Computed values

formula & space group & system & theory & remark & result \\
\hline
VSi & Cmmm, no. 65 & - & PBE & - & density of states within about 0.2 eV of the Fermi level 0.723 states/eV per atom \\
TiTaRu2 & P4/mmm & +4.5% shear strain between [100] and [001] & r²SCAN & - & density of states within about 0.2 eV of the Fermi level 0.718 states/eV per atom; mean Fermi velocity 3.188 10⁵ m/s; energy relative to the unstrained cell 8.856 meV/atom; shear stress 4.256 GPa \\
MgSiP₂ & R3̄m, no. 166 & - & r²SCAN & - & density of states within about 0.2 eV of the Fermi level 0.326 states/eV per atom; mean Fermi velocity 5.665 10⁵ m/s \\
NiPdSi₂ & P2₁, no. 4 & - & r²SCAN & - & density of states within about 0.2 eV of the Fermi level 0.270 states/eV per atom \\
HfTiN & Cmmm, no. 65 & - & PBEsol & - & density of states within about 0.2 eV of the Fermi level 0.452 states/eV per atom \\
MnFeNi₂ & I4̄m2, no. 119 & (001) in-plane biaxial strain of +1.2% & r²SCAN & not the ground state & density of states within about 0.2 eV of the Fermi level 0.413 states/eV per atom; mean Fermi velocity 4.744 10⁵ m/s; spin polarisation near the Fermi level -32.35 %; largest spin moment on one atom 3.544 μB \\
VCrB₇C & Pm, no. 6 & (001) in-plane biaxial strain of +2.25% & PBE & - & density of states within about 0.2 eV of the Fermi level 0.146 states/eV per atom \\
CsCl-type NdCd & - & (110) in-plane biaxial strain of -1% & PBEsol & - & density of states within about 0.2 eV of the Fermi level 4.185 states/eV per atom; mean Fermi velocity 0.934 10⁵ m/s; spin polarisation near the Fermi level 86.56 %; largest spin moment on one atom 3.248 μB; energy relative to the unstrained cell 1.850 meV/atom; mean in-plane stress, positive in tension -0.976 GPa \\